First-principles data

Q: What does r2SCAN+rVV10 give for monoclinic In2AlPS3(010) surface (Cm)?
A: The ionization energy is 6.02 eV.

Task: estimate the r2SCAN result for orthorhombic Li3AgSe2(121) surface (Ibam).
Answer: ionization energy 4.90 eV

Q: What does r2SCAN give for trigonal Y2ScN3(10-12) surface (P-3m1)?
A: The ionization energy is 3.36 eV.

Task: estimate the r2SCAN result for orthorhombic Mg4Te3Se(010) surface (Pmn2_1).
Answer: ionization energy 5.96 eV

Q: What does r2SCAN give for trigonal K2LiRuH6(10-10) surface (P-3m1)?
A: The ionization energy is 3.37 eV.

Q: What does r2SCAN give for monoclinic AlTeI(100) surface (P2_1/c)?
A: The ionization energy is 6.39 eV.

Q: What does r2SCAN give for the (110) surface of NaGe2N3 (Cmc21)?
A: The ionization energy is 4.81 eV.

Task: estimate the r2SCAN result for trigonal Ba2H3Br(10-11) surface (P-3m1).
Answer: ionization energy 4.29 eV

Q: What does r2SCAN+rVV10 give for the (0001) surface of AlSiS (R-3m)?
A: The ionization energy is 4.80 eV.

Q: What does r2SCAN give for monoclinic SrFeSbO5(100) surface (C2/c)?
A: The ionization energy is 5.41 eV.

Q: What does r2SCAN give for the (001) facet of orthorhombic LaO(NO3) (Pmmn)?
A: The ionization energy is 7.60 eV.

Task: estimate the r2SCAN+rVV10 result for triclinic MnSb2F12(001) surface (P-1).
Answer: ionization energy 8.41 eV